ordered In0.25Ga0.75N [R3m], +0.75% shear, axes [1-100] and [11-20] | SevenNet-0 (machine-learned potential) (remark: without LO-TO splitting) | highest optical phonon frequency at Γ 653 cm⁻¹
Al2SiS [I-42d] | LDA | m_h* (harmonic average over directions) 0.586 m0
VPbO2 [R-3m], +1% [1-100] uniaxial strain | HSE06 | V/N 14.3 A^3/atom
ordered In0.4Ga0.4Al0.2P [Imm2] | PBEsol | ΔE_f -0.35 eV/atom
Cu2CdSiS4 [Pc] | r2SCAN+rVV10 | calculated lowest direct band-gap energy E_dir 1.634 eV [lab value: Cu2CdSiS4 (orthorhombic, Pmn21): band gap 2.45 eV]
NbGe2 [Fddd] | HSE06 | V/N 16.1 A^3/atom
Hf2AuAg3 [P4mm] | PET-OMat-S (machine-learned potential) | minimum optical phonon frequency ω_min at the Γ point (imaginary modes negative) 70.46 cm⁻¹
Ag3Si2 [R-3m], cell parameters taken from Cu3Si2 | r²SCAN | mean nearest-neighbor separation 2.452 Å | mean distance d_avg of the 12 nearest atoms from the Ag site 2.601 Å
NBrCl [P-1], +0.8% biaxial strain parallel to (100) | HSE06+D3 | cell parameter a 4.124 Å | lattice constant b 6.709 Å | lattice parameter c 7.222 Å | crystallographic density D_x 2.377 g cm⁻³ | mean nearest-neighbor separation 1.949 Å | shortest Cl–neighbor distance in the first coordination shell 2.372 Å
TiPt2Se4Te2 [P-3m1] | rVV10 | elastic stiffness c13 29.35 GPa | elastic stiffness c33 47.25 GPa | elastic stiffness c44 19.55 GPa | largest local spin magnetic moment μ_spin 0.306 μ_B | Voigt-Reuss-Hill Poisson ratio ν_VRH 0.278
MgAu2SiTe4 [I-42m] | HSE06 | calculated electronic band gap 0.70 eV
NaAgTe [Cmme] | HSE06+BSE | refractive index at 589 nm including excitonic effects 3.094